## MgLaRu in P-62m
GGA-PBEsol results
compression modulus: 77 GPa

## ScPdNi4 in F-43m, no. 216
HSE results
near-Fermi-level density of states (DOS, window half-width ≈ 0.4 eV): 0.666 states/eV per atom

## YHSe2, neutral vacant Se site (VSe) (4-fold site) in a sheet, simulation box of 32 atoms
r²SCAN results
theoretical largest gap near E_F: 1.769 eV
theoretical E_LUMO − E_HOMO: 0.545 eV

## Ca2CoNi3P4 in P-4m2, no. 115, neutral vacant Ca site (VCa), simulation box of 40 atoms
HSE results
near-Fermi-level density of states (DOS, window half-width ≈ 0.4 eV): 0.272 states/eV per atom
DOS spin polarization near E_F: 9.47 %
largest single-site spin moment (m_max): 1.919 Bohr magnetons